V_As–F complex near the Al2O3/cation-terminated In0.5Ga0.5As(001) interface, In0.5Ga0.5As side, 4.9 Å from interface 1, i.e. the upper (001) face of In0.5Ga0.5As with cation termination meeting Al2O3
functional: r2SCAN
remark: one site in one model; includes a wider rearrangement of the stack; the same calculation in HSE06 missed its lab check
ε(+2/0) − E_VBM, In0.5Ga0.5As: 0.16 eV